Simulation summary

NbVN2 (space group P-62m) by DFT-r2SCAN (remark: doubtful: it includes the strain energy of another functional's geometry) -> ΔEf -1.33 eV/atom
TiNb3Ru4 (space group Cmmm) by r2SCAN+rVV10 (remark: doubtful: it includes the strain energy of another functional's geometry) -> ΔEf -0.37 eV/atom